Computed values

The (010) surface of Al$_2$Si$_2$O$_7$ in P2$_1$/c, No. 14 (14.0 Å thick) was studied in rigid-ion Morse (force field), where its γ$_{surf}$ equals 1.67 J/m².

The (110) surface of Ti$_3$TaCoAl$_5$ in P4mm, No. 99 (7.9 Å thick) was studied in r²SCAN, where its γ$_{surf}$ equals 1.88 J/m².

Within HSE, the (100) surface of VNiSi in Pnma, No. 62 (5.9 Å thick) (remark: doubtful: it includes the strain energy of another functional's geometry) is found to have a γ$_{surf}$ of 2.78 J/m².

The (001) surface of Sr$_4$RhAg in C2/c, No. 15 (11.5 Å thick) was studied in PET-OMAD-S (machine-learned potential), where its γ$_{surf}$ equals 0.43 J/m².

Within GAM, the (11-20) surface of KLuO$_2$ in R-3m, No. 166 (8.4 Å thick) (remark: doubtful: it includes the strain energy of another functional's geometry) is found to have a γ$_{surf}$ of 1.14 J/m².

Within optB88-vdW, YMn4Si2(110) in Cmmm, No. 65 (14.7 Å thick film) (remark: doubtful: it includes the strain energy of another functional's geometry) is found to have a γ$_{surf}$ of 2.66 J/m².

Within PET-OMAD-S (machine-learned potential), the (100) surface of Zr4IrGa in I422 (9.9 Å film) is found to have a γ$_{surf}$ of 1.89 J/m².

Within GGA-PBEsol, the (010) surface of ZrPdGe in P2$_1$/m, No. 11 (3.9 Å thick) is found to have a γ$_{surf}$ of 2.01 J/m².

The (11-20) surface of Bi$_2$SbTe in R-3m, No. 166 (11.5 Å thick) was studied in PET-MAD-S 1.6 (machine-learned potential), where its γ$_{surf}$ equals 0.34 J/m².

The (110) surface of ZnV$_2$O$_6$ in Amm2, No. 38 (3.7 Å thick) was studied in MACE-MPA-0 (machine-learned potential), where its γ$_{surf}$ equals 0.30 J/m².

Within LDA, the (110) surface of AgBi2F8 in C2/m (3.5 Å film) (remark: doubtful: it includes the strain energy of another functional's geometry) is found to have a γ$_{surf}$ of 0.41 J/m².

The (110) surface of YRhPdIn in F-43m, No. 216 (9.4 Å thick) was studied in HISS (remark: doubtful: it includes the strain energy of another functional's geometry), where its γ$_{surf}$ equals 1.08 J/m².

Within LDA, the (110) surface of Ti$_2$CrZn in P4/mmm, No. 123 (10.8 Å thick) (remark: doubtful: it includes the strain energy of another functional's geometry) is found to have a γ$_{surf}$ of 2.33 J/m².

Within GGA-PBEsol, the (100) surface of CaIr$_2$In$_7$ in I4/mmm, No. 139 (6.8 Å thick) is found to have a γ$_{surf}$ of 0.95 J/m².

Within LDA, the (100) surface of Y$_2$Pd$_2$Cu$_3$ in C2/m, No. 12 (8.9 Å thick) (remark: doubtful: it includes the strain energy of another functional's geometry) is found to have a γ$_{surf}$ of 1.68 J/m².

The (010) surface of Sn$_2$Se$_3$ in Pnma, No. 62 (4.0 Å thick) was studied in GGA-PBEsol, where its γ$_{surf}$ equals 0.19 J/m².

Within BEEF-vdW, the (110) surface of SrPtO$_3$ in Cmcm, No. 63 (12.2 Å thick) (remark: doubtful: it includes the strain energy of another functional's geometry) is found to have a γ$_{surf}$ of 1.35 J/m².

Within r2SCAN+D3(BJ)-ATM+SOC, the (100) surface of Ca$_2$BiF in P4/nmm, No. 129 (11.6 Å thick) is found to have a γ$_{surf}$ of 0.77 J/m².

The (100) surface of La$_3$Cu in Pnma, No. 62 (3.5 Å thick) was studied in GGA-PBEsol, where its γ$_{surf}$ equals 1.08 J/m².

The (11-20) surface of Ti$_2$VC in P6$_3$/mmc, No. 194 (5.9 Å thick) was studied in HSEsol (remark: doubtful: it includes the strain energy of another functional's geometry), where its γ$_{surf}$ equals 2.37 J/m².

Within SevenNet-l3i5 (machine-learned potential), the (10-10) surface of ReB2-type RuB2 in P63/mmc (7.5 Å film) is found to have a γ$_{surf}$ of 1.90 J/m².

Within LDA, the (11-20) surface of MoAs in P-6m2, No. 187 (5.0 Å thick) (remark: doubtful: it includes the strain energy of another functional's geometry) is found to have a γ$_{surf}$ of 1.82 J/m².

The (11-20) surface of NiAs-type CoSb (5.7 Å thick) was studied in HSE (remark: doubtful: it includes the strain energy of another functional's geometry), where its γ$_{surf}$ equals 0.60 J/m².

The (110) surface of Nb2MoZn in P4/mmm (9.2 Å film) was studied in optB86b-vdW (remark: doubtful: it includes the strain energy of another functional's geometry), where its γ$_{surf}$ equals 2.42 J/m².